Calculated properties

With RPBE, we obtain for Si-site Ru at the Σ11 symmetric tilt grain boundary with (113) boundary plane and [1-10] tilt axis in fluorite NiSi2 (area per solute atom of 0.72 nm²) (remark: not checked against measurements; the cut leaves faces that lie above the crystal's plain ones) a solute-induced change in the work of separation per solute atom in the Rice-Wang model, lowest-energy site on either fracture surface (negative = embrittling) of 0.68 eV.
With HSE06 ΔSCF on r²SCAN geometries, we obtain for N on P's site next to Te on P's site in zinc-blende GaP (space group F-43m) (charge +1, atom: N with 4 Ga at 2.01 to 2.07 Å, part of the defect) (remark: such values missed their lab check; one k-point can split like atoms by about 0.3 eV) a N 1s core-level binding energy shift relative to substitutional N on the P site in charge state 0 of 0.34 eV.
Calculations on an O atom (bonded to 1 In and 2 Zn; to 2 In and 2 Zn without the defect; 1.84 Å from the defect) at interstitial H (charge +1; as a hydroxyl; nearest metals Zn at 2.4 Å, Zn at 2.4 Å, Zn at 2.6 Å, Zn at 2.6 Å and In at 2.6 Å) in amorphous In-Zn mixed oxide with a molar In-to-Zn ratio of 1:3 with r2SCAN meta-GGA (remark: such values missed their lab check; a learned potential made the glass) yield a ¹⁷O quadrupole coupling constant (C_Q) of 3.20 MHz and a quadrupole asymmetry parameter η of 0.68.
With rev-vdW-DF2, we obtain for an adlayer of dmbd on Al/Ru-terminated RuAl(110) (1.01 nm² cell, dmbd: 2,3-dimethylbutadiene) (remark: not checked against measurements; at best metastable in rev-vdW-DF2; a forced packing, past saturation) an average adsorption energy per adsorbate at a coverage of 4.9 nm⁻² (negative if bound) of 0.12 eV.
With r²SCAN on r²SCAN+rVV10 geometries, we obtain for a surface O atom (bonded to H and Si, and to Al of the adsorbate; level with the adsorbate-free surface's top heavy atom) beside the adsorbed product of the step O-AlEt2* → O-Al(CH2CH2)* + C2H6 (earlier: AlEt3 monomer binds at O-H and loses Et as C2H6) on OH-terminated α-cristobalite SiO2(101) bearing 4.9 single Si–OH groups per square nanometer (at a coverage of 0.61/nm²) (remark: the product may have lower forms) a ground-state partial charge on O from Bader analysis of -1.53 e and a final-state Bader charge of O, including the core-hole charge of -0.95 e.
With r²SCAN on HSE06 geometries, we obtain for the vacancy–vacancy complex (V_O–V_Y) in cubic Y2O3 (space group #206) (charge -2, spin 1/2, on the Y site with 6 O at a mean 2.28 Å, about C1 symmetry, nucleus: O with 4 Y at 2.28 to 2.30 Å, 4.58 Å from the atom with the most spin) a ¹⁷O NQCC of -1.11 MHz and a ∫(ρ↑ − ρ↓) dV over the atom's Voronoi cell of 0.038 electrons.
With RPBE//r²SCAN+rVV10, we obtain for the reaction GaCl3(g) → GaCl2* + Cl* (dissociative adsorption; GaCl2 goes to the In atom and Cl to the N atom) at two bonded surface atoms (bare In and bare N) on unpassivated clean InN(11-20) surface (surface cell area 1.40 nm²) (remark: not checked against measurements) a precursor-state adsorption energy before reaction (negative = bound) of -2.02 eV.
Calculations on a surface Si atom (bonded to 3 Si, and to I of the adsorbate; 0.4 Å below the adsorbate-free surface's top heavy atom; one of 3 alike) beside intact adsorbed TiI4 on p(2×2) asymmetric-dimer reconstruction of clean Si(100) (at a coverage of 0.85/nm²) with r²SCAN ΔSCF on r²SCAN+rVV10 geometries (remark: its lab check passed, but had no case like this; at best metastable, as a reacted form is lower; less sure, as electrons probably drifted into a level that the hole pulls down) yield a Si 2p3/2 BE (vs. E_vac of the adsorbate-free surface, one-point calibration to experiment) of 104.92 eV, a silicon 2p3/2 core-electron binding energy shift (ΔCEBE) from the same level in the substrate of 0.68 eV and a final-state contribution to the Si 2p3/2 core-level shift relative to the substrate peak of -0.07 eV.
With harmonic transition-state theory on rev-vdW-DF2, we obtain for Si(CH3)(CHCH2)(ads) → SiCH3(ads) + CH2CH(ads) on Al/Cu-terminated θ CuAl2(101) (remark: this method missed its lab check on barriers; the surface itself rearranges) a log10 of the forward rate coefficient in s⁻¹ at 200 °C of 6.8, a log10 of the forward rate coefficient in s⁻¹ at 300 °C of 8.0, a log10 of the forward rate coefficient in s⁻¹ at 400 °C of 8.8 and a 300 °C reverse rate constant per site at unit coverages, log10(k/s⁻¹) of 6.4.
Calculations on the gas-phase reaction MoCl5 + SiH3OH → Mo(OSiH3)Cl4 + HCl (second reactant: a molecular model of a lone silanol, in its smallest model; surface modeled: silica) with ωB97X-D3(BJ) yield a Mo-O bond length in the first product (bond formed by the reaction) of 1.77 Å, a Mo-O Mayer BO (bond formed, product 1) of 1.13, a Hirshfeld atomic charge of molybdenum in product 1 of 0.74 e, a length of the new hydrogen–chlorine bond in the second reaction product of 1.28 Å and a Mayer bond order of the second product's new hydrogen–chlorine bond of 0.99.
With HSE06 hybrid DFT, we obtain for an As-on-Ga antisite in CuAu-I ordered InGaAs2 (space group #115) (total magnetic moment 1 μB for q = +1 and 0 μB for q = 0) a trap level E_t − E_v (0/+) of 0.56 eV and a trap depth E_c − E_t (0/+) of 0.06 eV.
With r²SCAN with HSE06 band edges, we obtain for the K interstitial in cubic SrTiO3 (space group #221) (at the chemical-potential limit giving the lowest formation energy, Δμ(K) = 0 eV (elemental reference)) (remark: a lower state may be missing; not checked against measurements) a formation energy at the VBM for charge state +1 of 2.67 eV and a ΔH_f (E_F = E_VBM + E_g/2) of 4.33 eV.
Calculations on the etch step COF2(g) → COF (on 1 La and 1 O) + F (on 3 La), with the surface's La-O formed (COF2 breaking its C-F bond) on bare (0001) surface of hexagonal La2O3 (1.20 nm² supercell) with rev-vdW-DF2//r²SCAN+rVV10 (remark: not checked against measurements; the path starts from an adduct; the saddle covers only a later part of the step; the saddle covers only part of the step) yield a reverse activation energy of 0.64 eV.
Calculations on a rearranged configuration of a-Ta2O5 with surface OH after HCl adsorption at 6.3 molecules/nm² (surface unit cell of 1.27 nm²) with r²SCAN+rVV10 (remark: a rebuilt layer, which a real surface needn't reach; one patch of a glass that a learned potential made; the starting surface has a lower form) yield a highest occupied energy level in the top half of the slab with respect to vacuum of -7.50 eV and a CBM of the slab's upper half vs. vacuum of -4.55 eV.
Calculations on the reaction Zr(MeCp)2* + H* → Zr(MeCp)* + MeCpH* on Al-terminated D023-ZrAl3(110) (MeCpH: 1-methylcyclopentadiene) with rev-vdW-DF2 (remark: the saddle is only one stage's, and another may be higher; DFT didn't follow the whole path; an earlier saddle may be higher) yield a breaking Zr-C bond distance at the TS of 2.65 Å, a C–H distance in the transition state, forming bond of 1.57 Å, a ν‡ (magnitude of the imaginary frequency, fixed slab) of 1079 cm-1, a q_ads(TS), net Bader charge of -0.28 e and a ΔE_ZPE‡ for the forward reaction of -0.02 eV.
Calculations on perovskite SrZrO3 with 1 Sr substituting for Zr and 1 O vacancy per 8 formula units (most stable of the configurations tested, unstressed, P1 space group) with DFT (PBEsol) (remark: not checked against measurements) yield a lowest non-acoustic phonon frequency at the gamma point (39-atom cell, LO-TO splitting omitted) of 48 cm-1 and a highest optic-mode wavenumber at the Brillouin-zone centre (cell of 39 atoms, LO–TO splitting omitted) of 766 cm-1.